V7Ge (space group Pm-3), Sn substituting for Ge, 1 in 4; PBEsol; DOS near E_F (about ±0.4 eV) 1.039 states/eV per atom
tetragonal Sc₅Pt₄Ga (space group P4/mmm); r²SCAN+SOC; DOS near E_F (about ±0.4 eV) 0.549 states/eV per atom
YSc5S6 (space group C2/m); BEEF-vdW; DOS near E_F (about ±0.4 eV) 0.565 states/eV per atom
D019 MoCo₃, Sb replacing Mo (Sb_Mo), 1 in 6; vdW-DF-C09; DOS near E_F (about ±0.4 eV) 1.044 states/eV per atom; spin polarisation near the Fermi level -2.21 %; net spin magnetic moment per cell 3.037 μ_B; largest local magnetic moment (spin contribution) 0.238 μ_B
monoclinic Co₆NiSi₇ (space group C2/m); PBEsol; DOS near E_F (about ±0.4 eV) 0.633 states/eV per atom; spin polarisation near the Fermi level -23.81 %; largest local magnetic moment (spin contribution) 0.544 μ_B
rhombohedral Y₂Ir₃Zn (space group R3̄m), Rh replacing Ir (Rh_Ir), 1 in 12; TM; DOS near E_F (about ±0.4 eV) 0.718 states/eV per atom
tetragonal Ni₆Sb (space group P4/mmm), Cu replacing Ni (Cu_Ni) (site 2 of 3), 1 in 24; PBEsol; DOS near E_F (about ±0.4 eV) 1.346 states/eV per atom; spin polarisation near the Fermi level -24.51 %; net spin magnetic moment per cell 5.63 μ_B; largest local magnetic moment (spin contribution) 0.524 μ_B
trigonal NbMo₃SSe₇ (space group P3m1); GFN1-xTB (tight binding); DOS near E_F (about ±0.4 eV) 0.302 states/eV per atom